Calculated properties

Calculations on MoSi2(s) formation via MoCl4(g) + 10 SiH2Cl2(g) → MoSi2(s) + 8 SiHCl3(g) + 6 H2(g) with CCSD(T) with measured sublimation enthalpies and rev-vdW-DF2's formation energy of the solid yield a reaction enthalpy at 298 K of -6.07 eV.
Calculations on a Si atom (in Cl3Si; bonded to 3 Cl, and to Al of the surface) of the adsorbed product of the step SiCl4 → SiCl3* + Cl* on adsorbate-free Al (111) facet (surface concentration Γ = 0.91 nm⁻²) with PBEsol ΔSCF on r²SCAN+rVV10 geometries (remark: its lab check passed, but had no case like this; the product may have lower forms) yield a Si 2p3/2 binding energy (referenced to the Fermi level, calibrated to one measured line) of 101.51 eV.
With transition-state theory on HSE06-D3(BJ)//r²SCAN+rVV10, we obtain for the reaction AsH2C(CH3)3(g) + CH3* → AsHC(CH3)3* + CH4(g) (exchange with a surface group; the molecule's H atom bonds to the surface group's C atom, and the rest of the molecule stays on the surface) at a surface Al atom on AlAs (110) surface, otherwise clean (H on an adjacent As, 1.36 nm² surface cell) (remark: not checked against measurements) a log10 of the rate coefficient in s⁻¹ for crossing the barrier out of the adsorbed state at 400 °C of 4.1, a log10 of the rate coefficient in s⁻¹ for crossing the barrier out of the adsorbed state at 550 °C of 5.6 and a log10 of the rate coefficient in s⁻¹ for crossing the barrier out of the adsorbed state at 700 °C of 6.6.
Calculations on the aqueous cleavage of the Si-O bond of Si(CF3)(OH)2-OSiH3 (a cluster model of a low-k film or a silane's monolayer) by HF2⁻ (3 further explicit waters, etchant at 1 mol/L, associative path) with r²SCAN-D4/SMD//B3LYP-D4 (remark: this method missed its lab check) yield an activation free energy at 25 °C (largest rise from the reactants or any earlier minimum) of 30.6 kJ mol⁻¹ and a base-10 logarithm of the per-bond Eyring rate in s⁻¹ at 25 °C and an etchant concentration of 1 mol L⁻¹ of 7.4.
With r²SCAN ΔSCF on r²SCAN+rVV10 geometries, we obtain for an N atom (in C6H6N; bonded to H and C, and to 2 La of the surface) of the adsorbed product of the step OH* + aniline → NHPh* + H2O on (0001) face of hexagonal-phase La2O3 after hydroxylation, with OH at an areal density of 10.0 nm⁻² (surface concentration Γ = 0.83 nm⁻²) (remark: its lab check passed, but had no case like this; one of several forms of this termination; the surface is metastable, as it has a lower form; the product may have lower forms; a little less sure, as it converged slowly) a N 1s core ionization energy (relative to the vacuum level of the surface with no adsorbate, calibrated using one experimental peak) of 400.78 eV.
Calculations on cleavage of TiBr4* into TiBr3* + Br* on an Al3Ti(110) slab terminated by Al and pre-covered by 7.1 CH3 per nm² (1.4 nm² surface supercell) with rev-vdW-DF2 (remark: this method missed its lab check on clean surfaces' barriers; an adsorbed state may be short-lived; the layer has a lower arrangement that the search missed; the search may have missed a lower arrangement of the layer; the layer is metastable; getting through the layer probably has a higher barrier) yield an intrinsic activation energy of the surface step, from the adsorbed reactant of 1.15 eV.
With r²SCAN ΔSCF, we obtain for a Ga atom (neighbours O at 1.85, 1.87 and 1.88 Å; H at 1.55 Å; nearest metal Ga at 2.95 Å; 1.55 Å from the defect) at an O vacancy holding two H (charge 0; as two H on metals; the missing O was bonded to 1 In, 2 Ga and 1 Zn; nearest metals Ga at 2.0 Å, Ga at 2.2 Å, In at 2.3 Å, Zn at 2.8 Å and Ga at 3.4 Å) in amorphous In-Ga-Zn oxide (In:Ga:Zn = 2:3:1) (remark: not checked against measurements; a learned potential made the glass) a XPS chemical shift ΔE_b of the Ga 2p level relative to its mean in the defect-free film of -0.29 eV.
Calculations on a complex of a Si dopant on a Hf site and a Mg dopant on a Hf site in HfZrO4 (space group Pc) (polar orthorhombic phase, Hf and Zr in alternate (001) planes, charge -2, C1 symmetry, local vibrational mode: the highest of 3, mainly a stretch of O-Si) with r²SCAN yield a modal KE fraction (O neighbour, 1.60 Å from defect Si) of 0.48, a KE(defect Si)/KE(mode) of 0.43 and a modal KE fraction (O neighbour, 1.65 Å from defect Si) of 0.04.
Calculations on benzene adsorbed on Si(111), with one H on each top Si atom (0.87 intact molecules per nm²) with HSE06-D3//r²SCAN+rVV10 (remark: not checked against measurements) yield an adsorption energy (negative if bound) of -0.43 eV.
Calculations on a Zn atom (bonded to 5 O at 1.94 to 2.41 Å) in amorphous phase of In-Ga-Zn-O with 4:1:1 cation stoichiometry (pristine structure from quench run 5) with r²SCAN with semicore states (remark: such values missed their lab check; a learned potential made the glass) yield a ⁶⁷Zn quadrupole coupling constant (C_Q) of -14.1 MHz.
With HSE06-D3(BJ)//r²SCAN+rVV10, we obtain for the reaction Sc(CH3COO)* + 2 F* → Sc vacancy + ScF2(CH3COO)(g) at a top Sc atom (originally bonded to 5 F) on ScF3(100) (5-fold-coordinated site) (surface unit cell of 1.62 nm²) (remark: not checked against measurements; includes a rearrangement of the surface; the vacancy's form may be peculiar to r2SCAN+rVV10) a ΔE_des of the etch product of 6.18 eV.
Calculations on cyclo[CH2CHCHCHCHCH] adsorbed on Ir(100) with r²SCAN+rVV10//rev-vdW-DF2 (remark: the same calculation in rev-vdW-DF2 missed its lab check) yield a formation energy relative to CH4(g) and H2(g) of 3.70 eV.